Simulation summary

formula, symmetry, method, remark, maximum zone-center phonon frequency (no LO-TO splitting) [cm-1]
N4 Sr1 Zn1 Zr2, Cmcm, r²SCAN, without LO-TO splitting, 758
S2 Se2 Sn3, C2/m, r²SCAN+rVV10, without LO-TO splitting, 285
Sr2Pb2YCu3O8, Pmna, r²SCAN, has imaginary modes; without LO-TO splitting, 641
K2 O7 P2 Sr1, P21/c, r²SCAN, without LO-TO splitting, 1190
Ag1 Cd1 Ga1 Te3, Cm, r²SCAN+rVV10, without LO-TO splitting, 221
Er3 S6 Sm1, P21/m, r²SCAN, without LO-TO splitting, 351
Ag1 Ga1 O4 Pd1, Imma, r²SCAN, without LO-TO splitting, 642
Au4 Sc1, I4/m, r²SCAN, without LO-TO splitting, 213
Ca2 O5 W1, Pnma, r²SCAN, has imaginary modes; without LO-TO splitting, 902
LaV(PO4)2, C2, r²SCAN+U, without LO-TO splitting, 1152
Br10 Pd1 Y6, P-1, r²SCAN+rVV10, without LO-TO splitting, 222
Bi2 Ca1 O4, C2/c, r²SCAN, without LO-TO splitting, 653
anticotunnite Na2S, -, r²SCAN, without LO-TO splitting, 261
KCuZrF7, Cmcm, r²SCAN, without LO-TO splitting, 623
Y2ZnO4, C2/m, r²SCAN, without LO-TO splitting, 699
monoclinic ZrMo2O8, C2/c, r²SCAN, without LO-TO splitting, 1026
Ge1 P2, Pbam, r²SCAN+rVV10, without LO-TO splitting, 438
Rb3Cr(OH)6, R-3c, r²SCAN+U, has imaginary modes; without LO-TO splitting, 3786
Cu1 Ga1 Mn1 S3, Cm, r²SCAN, without LO-TO splitting, 376
ZnMnS2, P3m1, r²SCAN, without LO-TO splitting, 317
elpasolite-type (NH4)2NaFeF6, -, r²SCAN+U, has imaginary modes; without LO-TO splitting, 3494
Mg1 O7 P2 V1, C2, r²SCAN+U, has imaginary modes; without LO-TO splitting, 1147
Co1 Ga12 U4, Im-3m, r²SCAN, without LO-TO splitting, 228
MgAlBO4, Pnma, r²SCAN, without LO-TO splitting, 1089
Gd5 Pt3, P63/mcm, r²SCAN, has imaginary modes; without LO-TO splitting, 155
Mo2 Se2 Te4 W1, P3m1, r²SCAN+rVV10, without LO-TO splitting, 296
Cs2 Hg1 O2, I4/mmm, r²SCAN+rVV10, without LO-TO splitting, 617
Ca3IrO6, R-3, r²SCAN, without LO-TO splitting, 729
zinc blende CoN, -, r²SCAN, without LO-TO splitting, 633
L10 PdZn, P4/mmm, r²SCAN, without LO-TO splitting, 205
Ba1 O3 Se1, P21/m, r²SCAN, without LO-TO splitting, 803
Ca1 Co1 O1 S1, P63mc, r²SCAN, without LO-TO splitting, 645